At the DFT-r2SCAN level, a (100)-oriented surface of orthorhombic LiInS2 [Pna21, #33] (13.8 Å thick) shows an IP of 6.15 eV. At the DFT-PBEsol level, monoclinic Pd6Au2Ag [C2/m, #12] shows a lowest zone-center optical phonon frequency (negative if imaginary) of 67.85 cm-1. At the r2SCAN+rVV10 level, a neutral N vacancy (site 4 of 5) in orthorhombic Hf3Zr3CN5 [Pmm2, #25] (supercell size: 24 atoms, reference: pure elements) (remark: doubtful: it includes the strain energy of another functional's geometry) shows a ΔEf of 3.96 eV. At the DFT-PBEsol level, the (110) surface of Cs2Zn2STe2 [C2/m] (12.4 Å film) shows an electron affinity of 1.67 eV. At the AM05 level, a neutral Ta-on-Zr antisite in cubic ZrTaCo4 [F-43m, #216] (cell size N_atoms = 24) shows a density of states N(E) averaged over approximately EF ± 0.4 eV of 1.458 states/eV per atom, a spin polarization near the Fermi level of -18.74 %, a total magnetic moment per cell of 7.231 Bohr magnetons and a largest atomic spin magnetic moment of 0.686 Bohr magnetons. According to DD-r2SCANH, a neutral Hf-on-Sr antisite in Sr2HfTiO6 [C2/m] (30-atom cell) has a calculated occupied-unoccupied gap of 0.000 eV, a total magnetic moment per cell of 2 Bohr magnetons and a largest atomic spin magnetic moment of 0.734 Bohr magnetons. At the DFT-PBEsol level, a Sr-for-Y substitution in tetragonal YAg2Si2 [I4/mmm, #139] (1 of 5 replaced) shows a substitutional energy of 0.67 eV. At the DFT-HSE06 level, a (11-20)-oriented surface of hexagonal RuCo2Ni [P-6m2, #187] (3.8 Å thick) (remark: doubtful: the run may have ended in a false, metastable or unconverged electronic or spin state) shows a largest atomic spin magnetic moment of 2.349 Bohr magnetons. According to DFT-r2SCAN, an In-for-Cd substitution in tetragonal Cs3CdCl5 [I4/mcm, #140] (1 of 4 replaced) has a lattice parameter a of 9.206 Å, a c-axis lattice parameter of 15.50 Å, an avg. dopant–NN distance (4 neighbors) of 2.587 Å and a relative variation of the volume per atom of 0.893 %. According to DFT-HSE06, a neutral Y vacancy in YCo3Cu2 [P6/mmm] (36-atom cell) has a density of states N(E) averaged over approximately EF ± 0.4 eV of 0.357 states/eV per atom, a spin polarization near the Fermi level of -12.51 %, a total magnetic moment per cell of 28.17 Bohr magnetons and a largest atomic spin magnetic moment of 1.960 Bohr magnetons. According to DFT-r2SCAN, hexagonal KAuCl2 [P63/mmc, #194] has a V/N of 37.5 A^3/atom. According to DFT-HSE06, Zr substituting for Ti in TiB2 [P-3m1] (1 in 18) has a substitutional energy of 0.72 eV.